DFT results

Calculations on C9H8AgN5O3S2 [P21, no. 4] with r²SCAN+rVV10 yield a nearest-neighbour bond length d(C–H) of 1.08 Å, a nearest-neighbour bond length d(O–N) of 1.24 Å, a nearest-neighbour bond length d(C–N) of 1.32 Å, a nearest-neighbour bond length d(C–S) of 1.75 Å and a nearest-neighbour bond length d(Ag–N) of 2.29 Å.

With r²SCAN, we obtain for YFeAl$_{11}$ [C2/m] a nearest-neighbour bond length d(Fe–Al) of 2.55 Å, a d$_{NN}$(Al–Al) of 2.57 Å and a nearest-neighbour bond length d(Y–Al) of 3.23 Å.

Calculations on Y4RuPd [C2/c] with r²SCAN yield a nearest-neighbour bond length d(Y–Ru) of 2.73 Å and a nearest-neighbour bond length d(Y–Pd) of 2.91 Å.

Calculations on Rb$_3$AcPu$_2$S$_6$ [C2/m] with r²SCAN+rVV10 yield a nearest-neighbour bond length d(Pu–S) of 2.83 Å, a nearest-neighbour bond length d(Ac–S) of 2.98 Å and a nearest-neighbour bond length d(Rb–S) of 3.29 Å.

With r²SCAN, we obtain for Cu$_4$In [I4/m] a d$_{NN}$(Cu–Cu) of 2.54 Å and a nearest-neighbour bond length d(Cu–In) of 2.68 Å.

With r²SCAN, we obtain for Ni$_5$Te [P-62m] a d$_{NN}$(Ni–Ni) of 2.51 Å and a nearest-neighbour bond length d(Ni–Te) of 2.56 Å.

With r²SCAN, we obtain for Pd$_{16}$SbP$_5$ [P-1] a nearest-neighbour bond length d(Pd–P) of 2.28 Å and a nearest-neighbour bond length d(Pd–Sb) of 2.65 Å.

Calculations on VRu$_2$Zn [Fm-3m] with r²SCAN yield a nearest-neighbour bond length d(Ru–Zn) of 2.58 Å and a nearest-neighbour bond length d(V–Ru) of 2.58 Å.

Calculations on Cu$_5$Al [Cmmm] with r²SCAN yield a d$_{NN}$(Cu–Cu) of 2.53 Å and a nearest-neighbour bond length d(Cu–Al) of 2.56 Å.

With r²SCAN, we obtain for CsNa$_3$TiO$_4$ [P-1] a nearest-neighbour bond length d(Ti–O) of 1.83 Å, a nearest-neighbour bond length d(Na–O) of 2.25 Å and a nearest-neighbour bond length d(Cs–O) of 2.98 Å.

With r²SCAN, we obtain for La$_2$ZrRh$_4$Sb$_3$ [P-4m2] a nearest-neighbour bond length d(Rh–Sb) of 2.60 Å, a nearest-neighbour bond length d(Zr–Rh) of 2.67 Å and a nearest-neighbour bond length d(La–Sb) of 3.34 Å.

Calculations on Li$_4$FeRuO$_6$ [C2] with r²SCAN+U yield a nearest-neighbour bond length d(Ru–O) of 1.95 Å, a nearest-neighbour bond length d(Fe–O) of 2.01 Å and a nearest-neighbour bond length d(Li–O) of 2.05 Å.

Calculations on Pr$_2$CuO$_4$ [Cmce] with r²SCAN yield a nearest-neighbour bond length d(Cu–O) of 1.90 Å and a nearest-neighbour bond length d(Pr–O) of 2.34 Å.

Calculations on In(NH$_3$)$_2$F$_3$ [C2/m] with r²SCAN+rVV10 yield a nearest-neighbour bond length d(N–H) of 1.02 Å, a nearest-neighbour bond length d(H–F) of 1.83 Å and a nearest-neighbour bond length d(In–F) of 2.07 Å.

Calculations on Li$_4$AgBr$_5$ [P3m1] with r²SCAN+rVV10 yield a nearest-neighbour bond length d(Li–Br) of 2.51 Å and a nearest-neighbour bond length d(Ag–Br) of 2.65 Å.

Calculations on Ca$_6$Ag$_5$Sb [Immm] with r²SCAN yield a nearest-neighbour bond length d(Ca–Ag) of 3.11 Å and a nearest-neighbour bond length d(Ca–Sb) of 3.21 Å.

Calculations on CsTl2NpBr8 [P2/m] with r²SCAN+U yield a nearest-neighbour bond length d(Np–Br) of 2.77 Å, a nearest-neighbour bond length d(Tl–Br) of 2.99 Å and a nearest-neighbour bond length d(Cs–Br) of 3.52 Å.

With r²SCAN+rVV10, we obtain for Ba$_4$SeCl$_6$ [Imm2] a nearest-neighbour bond length d(Ba–Cl) of 3.03 Å and a nearest-neighbour bond length d(Ba–Se) of 3.13 Å.

With r²SCAN, we obtain for Cu2In2Hf3Se8 [C2/m] a nearest-neighbour bond length d(Cu–Se) of 2.40 Å, a nearest-neighbour bond length d(Hf–Se) of 2.66 Å and a nearest-neighbour bond length d(In–Se) of 3.28 Å.

Calculations on Heusler Ru$_2$FeSi with r²SCAN yield a nearest-neighbour bond length d(Ru–Fe) of 2.54 Å and a nearest-neighbour bond length d(Ru–Si) of 2.54 Å.

Calculations on Rb2KUS4 [P2/m] with r²SCAN+rVV10 yield a nearest-neighbour bond length d(U–S) of 2.53 Å, a nearest-neighbour bond length d(K–S) of 3.09 Å and a nearest-neighbour bond length d(Rb–S) of 3.20 Å.

Calculations on Nb$_4$Mo$_2$Al$_3$C$_3$ [C2/c] with r²SCAN yield a nearest-neighbour bond length d(Mo–C) of 2.13 Å, a nearest-neighbour bond length d(Nb–C) of 2.17 Å and a nearest-neighbour bond length d(Mo–Al) of 2.78 Å.

Calculations on Sc$_3$AlO$_6$ [Cmc2$_1$] with r²SCAN yield a nearest-neighbour bond length d(Al–O) of 1.75 Å and a nearest-neighbour bond length d(Sc–O) of 2.04 Å.

Calculations on ZrTi$_2$ [Cmcm] with r²SCAN yield a d$_{NN}$(Ti–Ti) of 2.88 Å and a nearest-neighbour bond length d(Zr–Ti) of 2.97 Å.

With r²SCAN, we obtain for RaSrTa$_2$O$_7$ [Immm] a nearest-neighbour bond length d(Ta–O) of 1.86 Å, a nearest-neighbour bond length d(Sr–O) of 2.58 Å and a nearest-neighbour bond length d(Ra–O) of 2.76 Å.

Calculations on BaSi(BO$_3$)$_2$ [R-3] with r²SCAN yield a nearest-neighbour bond length d(B–O) of 1.37 Å, a nearest-neighbour bond length d(Si–O) of 1.79 Å and a nearest-neighbour bond length d(Ba–O) of 2.72 Å.

With r²SCAN, we obtain for Co$_5$Al [Cmmm] a d$_{NN}$(Co–Co) of 2.42 Å and a nearest-neighbour bond length d(Co–Al) of 2.53 Å.

Calculations on RhPtGa [Pnma] with r²SCAN yield a nearest-neighbour bond length d(Rh–Ga) of 2.53 Å and a nearest-neighbour bond length d(Pt–Ga) of 2.55 Å.

With r²SCAN, we obtain for Rb$_2$CdSnO$_4$ [I-4] a nearest-neighbour bond length d(Sn–O) of 1.96 Å, a nearest-neighbour bond length d(Cd–O) of 2.18 Å and a nearest-neighbour bond length d(Rb–O) of 2.78 Å.

With r²SCAN, we obtain for Ho2CoGe2 [C2/m] a nearest-neighbour bond length d(Co–Ge) of 2.37 Å and a nearest-neighbour bond length d(Ho–Ge) of 2.88 Å.

With r²SCAN, we obtain for SrAu3Ge [I4mm] a nearest-neighbour bond length d(Au–Ge) of 2.48 Å and a nearest-neighbour bond length d(Sr–Au) of 3.39 Å.

With r²SCAN, we obtain for Zr$_2$TaAl [Pmmm] a nearest-neighbour bond length d(Zr–Al) of 2.96 Å and a nearest-neighbour bond length d(Zr–Ta) of 2.99 Å.